Calculated properties

[DFT-PBE] FeSi-type ReSi(001) slab, thickness t = 7.1 Å: work function φ = 4.8 eV
[DFT-PBEsol] MoFe(010) slab (space group Cmme), thickness t = 8.3 Å: work function φ = 4.7 eV
[DFT-PBE] η-AuSn4(001) slab (space group Ccce), thickness t = 10.0 Å: work function φ = 4.3 eV
[DFT-PBE] HfWO4, (010) film, about 10 Å thick ({110} on the underlying tetragonal axes), with S for the outermost O: work function φ = 4.3 eV
[DFT-r2SCAN] TaWN2(100) slab (space group Pmn21), thickness t = 9.2 Å: work function φ = 3.7 eV
[DFT (LDA)] CoPdSi2(001) slab (space group P21), thickness t = 9.2 Å: work function φ = 4.9 eV
[DFT-r2SCAN] TiMoC2 (space group R-3m), (11-20) surface, 6.1 Å film: work function φ = 4.1 eV
[RPBE] MnP-type NiGe(010) slab, thickness t = 5.1 Å: work function φ = 4.1 eV
[optB88-vdW] TiMoN(110) slab (space group I41md), thickness t = 7.4 Å: work function φ = 3.7 eV
[DFT-PBEsol] Pb2CGe(11-20) slab (space group R3m), thickness t = 8.2 Å: work function φ = 4.0 eV
[DFT-PBE] TiNb(110) slab (space group I41/amd), thickness t = 9.1 Å: work function φ = 3.9 eV
[vdW-DF-cx] PdNi(001) slab (space group Pmmn), thickness t = 10.8 Å: work function φ = 4.6 eV